Simulation summary

Crystal; Symmetry; Case; Method; Result
strontium titanium nitride Sr₁₅Ti₁₆N₃₂; P4mm, no. 99; -; DFT (PBEsol); magnetization M 0.0 Bohr magnetons per atom
indium gallium telluride In₃GaTe₄; R3m, no. 160; -; r2SCAN+rVV10; average volume per atom 34 A^3/atom
MnPd₁₅Se₃₁I; P1, no. 1; -; r2SCAN+rVV10; average volume per atom 22 A^3/atom
rhenium iridium gallium silicide ReIrGa₅Si; C2/m, no. 12; -; r2SCAN meta-GGA; magnetization M 0.0 Bohr magnetons per atom
Bi₂Si₃O₉; P6₃/m, no. 176; -; HSE06 hybrid DFT; average volume per atom 14 A^3/atom
titanium tantalum gold nitride Ti₂TaAu₂N₂; P6₃/mmc, no. 194; (0001) surface; r2SCAN meta-GGA; surface energy γ 1.0 J/m2
lithium scandium rhodium bromide LiSc₆RhBr₁₂; R3̄, no. 148; -; r2SCAN+rVV10; formation energy from the elements -1.7 eV/atom
lithium iron aluminum oxide Li₃FeAl₂O₆; P4₃2₁2, no. 96; -; r2SCAN+U; "calculated density 2.91 g/cm3; decomposition energy (negative if stable) 35 meV atom⁻¹"